Simulation summary

formula & space group & method & result \\
\hline
Zn$_2$Rh$_2$Ba & I4/mmm & r²SCAN & average Bader charge of Ba 1.25 e; average Bader charge of Rh -0.70 e; average Bader charge of Zn 0.07 e \\
LaCrSi2 & Cmcm & r²SCAN & average Bader charge of La 1.43 e; average Bader charge of Cr 0.46 e; average Bader charge of Si -0.94 e \\
LuBr$_3$ & R-3 & r²SCAN+rVV10 & average Bader charge of Lu 2.04 e; average Bader charge of Br -0.68 e \\
AuNi$_3$La$_2$Ge$_4$ & P-4m2 & r²SCAN & average Bader charge of La 1.55 e; average Bader charge of Ni -0.38 e; average Bader charge of Au -0.86 e; average Bader charge of Ge -0.28 e \\
C$_8$H$_8$N$_2$O$_4$S$_2$ & P-1 & r²SCAN+rVV10 & average Bader charge of C 0.09 e; average Bader charge of H 0.17 e; average Bader charge of O -1.36 e; average Bader charge of N -1.46 e; average Bader charge of S 3.15 e \\
FeON & I4/mmm & r²SCAN & average Bader charge of Fe 1.61 e; average Bader charge of O -1.30 e; average Bader charge of N -0.31 e \\
Cs2TeBr4Cl2 & I4/mmm & r²SCAN+rVV10 & average Bader charge of Cs 0.87 e; average Bader charge of Te 1.55 e; average Bader charge of Br -0.52 e; average Bader charge of Cl -0.61 e \\
UCa$_2$Na$_3$O$_6$ & C2/m & r²SCAN+U & average Bader charge of Na 0.87 e; average Bader charge of Ca 1.54 e; average Bader charge of U 2.69 e; average Bader charge of O -1.39 e \\